ZrVSe2Te2 (Pm) / PBE+D3(BJ) / unit-cell parameter a 6.249 angstrom / lattice constant b 3.631 angstrom / lattice parameter c 6.296 angstrom / ρ_calc 6.455 g/cm³ / mean NN distance 2.619 angstrom / cell angle beta (conventional cell) 90.25 degrees
Ge7Si5 (R3), N substituting for Ge (next to 3 Ge and 1 Si), 14.3% N / DFT-r2SCAN / unit-cell parameter a 6.591 angstrom / lattice parameter c 18.71 angstrom / average bond length at the dopant site (4 nearest neighbors) 2.069 angstrom / change in cell volume per atom -9.266 %
Ni4GeSi3 (R3) / DFT-r2SCAN / unit-cell parameter a 6.361 angstrom / lattice parameter c 7.903 angstrom
Ga4SeS3 (P3m1) / PBE+D3(BJ) / unit-cell parameter a 3.649 angstrom / lattice parameter c 15.58 angstrom
Cd3ZnS4 (P-43m), copper-for-cadmium substitution, 1 in every 12 substituted / DFT (LDA) / unit-cell parameter a 5.610 angstrom / average bond length at the dopant site (4 nearest neighbors) 2.261 angstrom / change in cell volume per atom -2.412 %
MoGeC2 (P3m1) / DFT-PBEsol / unit-cell parameter a 3.188 angstrom / lattice parameter c 11.14 angstrom / ρ_calc 6.523 g/cm³ / mean NN distance 1.977 angstrom / minimum atomic pair distance r_min 1.954 angstrom
spinel zinc indate (Fd-3m) / DFT-PBEsol / unit-cell parameter a 8.934 angstrom / ρ_calc 6.689 g/cm³ / mean NN distance 2.068 angstrom / average distance between Zn and its 4 nearest neighbours 2.022 angstrom
TaSiC2 (P3m1) / DFT-PBEsol / unit-cell parameter a 3.208 angstrom / lattice parameter c 21.79 angstrom
CaMg9Co2 (P6/mmm) / DFT-PBEsol / unit-cell parameter a 8.785 angstrom / lattice parameter c 3.955 angstrom / ρ_calc 2.367 g/cm³ / mean NN distance 2.716 angstrom / average distance between Co and its 9 nearest neighbours 2.635 angstrom
ZnSiN2 (zinc silicon nitride) (P3m1), sulfur-for-nitrogen substitution (next to 1 Si), 1 in every 18 substituted / DFT-PBEsol / unit-cell parameter a 3.074 angstrom / lattice parameter c 5.249 angstrom / average distance from the dopant site to its nearest neighbor 2.082 angstrom / change in cell volume per atom 3.070 %
WMo3S4Te4 (Pm), phosphorus-for-sulfur substitution (site 3 of 4), P doping level: 25% / PBE+D3(BJ) / unit-cell parameter a 6.053 angstrom / lattice constant b 3.309 angstrom / lattice parameter c 12.17 angstrom / average bond length at the dopant site (3 nearest neighbors) 2.414 angstrom / change in cell volume per atom -1.954 %
CdHgSe2 (Pmn21), aluminum-for-mercury substitution, Al doping level: 25% / DFT-PBE / unit-cell parameter a 4.415 angstrom / lattice constant b 8.741 angstrom / lattice parameter c 6.184 angstrom / average bond length at the dopant site (4 nearest neighbors) 2.469 angstrom / change in cell volume per atom -1.274 %